Calculated properties

Within HSE06 hybrid DFT, the H interstitial next to a C self-interstitial (H$_{i}$–C$_{i}$) in 4H-carborundum (net spin 0 μB at charge +1 and 1 μB at charge 0) (remark: such values missed their lab check) is found to have a luminescence band width at 0 K for capture of an electron by the defect with charge +1 of 0.48 eV and a luminescence band width at 0 K for capture of a hole by the defect with charge 0 of 0.46 eV. A vacancy of Si next to interstitial H in α-quartz SiO2 (P3221) (net spin 1 μB at charge -2 and 0 μB at charge -3, in a metastable form at charge -2) was studied in HISS (remark: one charge is never the lowest (negative U); an unsure charge correction; such values missed their lab check), where its luminescence band width at 0 K for capture of an electron by the defect with charge -2 equals 0.69 eV and its luminescence band width at 0 K for capture of a hole by the defect with charge -3 equals 0.68 eV.